Computed values

According to GFN1-xTB (tight binding), trigonal SnSi$_5$ (P3m1) has a frequency of the lowest Γ-point optical mode (negative values denote imaginary frequencies) of 51.87 1/cm.

In the lab, Y2O3 (cubic, Ia-3) shows a band gap of 5.6 eV. At the HSE06@PBE level, A-type Y2O3 (P-3m1) shows a computed lowest direct bandgap of 6.368 eV.

At the DFT-r2SCAN level, cubic AlZn$_2$Si (Fm$\bar{3}$m) (external pressure of 12 GPa) (remark: doubtful) shows a N(E) within ~0.2 eV of E$_F$ of 0.385 states/eV per atom and an average v$_F$ of 11.17 10⁵ m/s.

At the DFT (LDA) level, chalcopyrite CuBS$_2$ (+1% (001) biaxial strain) shows a ΔE vs. the undeformed cell of 1.655 meV atom⁻¹ and a mean in-plane stress σ$_∥$ (positive = tensile) of 1.934 GPa.

At the DFT-PBE level, tetragonal TiZrBa$_2$O$_6$ (P4/mmm) (-1.5% (110) biaxial strain) shows a cell volume per atom of 13.8 Å³/atom.

According to DFT-PBEsol, tetragonal ScLaMgO$_4$ (I4mm) has an a of 3.804 Å, a lattice parameter c of 11.71 Å, a calculated density of 5.332 g/cm³ and a mean NN distance of 1.974 Å.

According to PET-OMat-S (machine-learned potential), hexagonal WSi$_2$ has a second-order elastic constant C$_{44}$ of 121.8 GPa.

At the DFT-PBEsol level, Bi2AlFeO6 (R3, rhombohedral) (+3% strain along [0001], no Poisson relaxation) (remark: not the ground state) shows a magnetic moment of 0.50 μB/atom.